DFT results

hexagonal GaN<sub>3</sub>Y<sub>4</sub> (P6<sub>3</sub>/mmc) by r2SCAN+rVV10 => work of adhesion to Cu(001) (r2SCAN+rVV10) 3.32 J/m^2, r2SCAN+rVV10 wetting ratio with Cu(001) 0.81
CuGaS<sub>2</sub> (101) [I-42d]/NdCuS<sub>2</sub> (001) [P2<sub>1</sub>/c] interface by r2SCAN+rVV10 => interfacial work of separation 0.769 J/m^2, shortest distance across the interface 2.18 Å, potential step due to the interface dipole 0.413 eV
NaTmS<sub>2</sub> (0001) [R-3m]/MgGeN<sub>2</sub> (100) [Pna2<sub>1</sub>] interface by r2SCAN+rVV10 => interfacial work of separation 0.580 J/m^2, shortest distance across the interface 2.43 Å, potential step due to the interface dipole -1.49 eV
Rh on amorphous ZrO2 by r2SCAN with HSE06 band edges (remark: a learned potential made the glass; doubtful) => φ<sub>Bp</sub> 3.15 eV
Na<sub>2</sub>Te (111) [Fm-3m]/LaAlO<sub>3</sub> (0001) [R-3c] interface by r2SCAN+rVV10 => interfacial work of separation 0.683 J/m^2, shortest distance across the interface 2.20 Å, potential step due to the interface dipole 0.369 eV
P63/mmc Mg(0001) on Pnma BaCu2Se2(101) by r2SCAN+rVV10 with HSE06 band edges (remark: this method failed a lab check: a barrier's change between two metals on one substrate) => φ<sub>Bn</sub> 0.547 eV, φ<sub>Bp</sub> 1.14 eV
α-cristobalite-type SiO<sub>2</sub> (101)/Tl (0001) interface by r2SCAN+rVV10 => equilibrium interface separation d<sub>eq</sub> 2.82 Å
Pm-3m HfIr3(111) on R-3m KLaTe2(0001) by r2SCAN+rVV10 => shortest distance across the interface 3.26 Å, potential step due to the interface dipole 2.36 eV
MgCl2 on phosphorene by HSE06 with r2SCAN's spin-orbit shift => calculated energy gap of the bottom layer 1.55 eV, calculated energy gap of the top layer 7.44 eV
R-3m Sr3P2O8(0001) on R3m MoS2(0001) by r2SCAN+rVV10 with HSE06 band edges => valence-band offset (film minus the substrate) -0.192 eV, conduction-band offset (film minus the substrate) 5.93 eV
Na<sub>3</sub>PaF<sub>8</sub> (110) [I4/mmm]/Si (110) [Fd-3m] interface by r2SCAN+rVV10 => interfacial work of separation 0.668 J/m^2, shortest distance across the interface 1.66 Å, potential step due to the interface dipole -1.15 eV
MoSeTe on Mo0.25W0.75S2 by r2SCAN+rVV10 with HSE06 band edges (remark: this method failed a lab check: barrier for holes) => valence-band offset (bottom layer minus the top layer) -0.921 eV
1:2 ordered perovskite Ba<sub>3</sub>O<sub>9</sub>Ta<sub>2</sub>Zn by r²SCAN => formation energy from the elements -3.1 eV/atom
ScAlN<sub>2</sub> (010) [Pmc2<sub>1</sub>] [wurtzite (10-10)]/BiVO<sub>4</sub> (010) [C2/c] heterojunction by r2SCAN+rVV10 with HSE06 band edges => valence-band offset (film minus the substrate) 0.765 eV, conduction-band offset (film minus the substrate) 1.84 eV
Cu<sub>3</sub>Sn (001) [Pmmn]/TlSbTe<sub>2</sub> (01-12) [R-3m] interface by r2SCAN+rVV10 => shortest distance across the interface 2.60 Å, potential step due to the interface dipole 0.0110 eV
Fm-3m GeTe(100) on Pnma SrCaSi(100) by r2SCAN+rVV10 => interfacial work of separation 1.13 J/m^2, shortest distance across the interface 2.34 Å, potential step due to the interface dipole 1.97 eV
ZrO<sub>2</sub> (110) [Fm-3m]/Zn<sub>2</sub>SnO<sub>4</sub> (100) [Imma] [spinel (110)] heterojunction, fit 2 by r2SCAN+rVV10 with HSE06 band edges => valence-band offset (film minus the substrate) -1.02 eV, conduction-band offset (film minus the substrate) 1.16 eV
SnO<sub>2</sub> (101)/Co (0001) interface by r2SCAN+rVV10 => equilibrium interface separation d<sub>eq</sub> 1.49 Å
amorphous Si0.8B0.2O1.63N0.18 on GaN by dielectric-dependent PBE0 (remark: a learned potential made the glass) => calculated gate dielectric bandgap 8.46 eV
Fm-3m Ag(111) on P3121 GaAsO4(0001), fit 3 by r2SCAN+rVV10 => shortest distance across the interface 2.30 Å, potential step due to the interface dipole -1.18 eV
Pr<sub>2</sub>O<sub>2</sub>Se (01-11) [P-3m1]/Sr<sub>2</sub>TiO<sub>4</sub> (001) [I4/mmm] heterojunction by r2SCAN+rVV10 with HSE06 band edges (remark: 4f levels left out) => valence-band offset (film minus the substrate) 1.13 eV, conduction-band offset (film minus the substrate) 0.595 eV
(102) tetragonal CuSi<sub>2</sub>Zr surface (P4/nmm) by r²SCAN => surface energy 1.7 J/m^2
MgAg (100) [Pm-3m]/Sr<sub>3</sub>As<sub>4</sub> (110) [Fdd2] interface by r2SCAN+rVV10 => shortest distance across the interface 2.63 Å, potential step due to the interface dipole 1.60 eV
(11-26) rhombohedral MgO<sub>3</sub>Zr surface (R3c) by r²SCAN => surface energy 1.8 J/m^2